Calculated properties

Q: What does LDA give for a neutral Va_Se center in AlLiSe2 (space group I-42d) (32-atom supercell, referenced to the pure elements) (remark: doubtful: it includes the strain energy of another functional's geometry)?
A: The formation energy E_f is 3.32 eV.

Q: What does HSE06+D3(BJ) give for a neutral Va_S center (site 1 of 4) in PtHf3S4Se4 (space group Cm) (24-atom supercell, referenced to the pure elements) (remark: doubtful: it includes the strain energy of another functional's geometry)?
A: The formation energy E_f is 2.08 eV.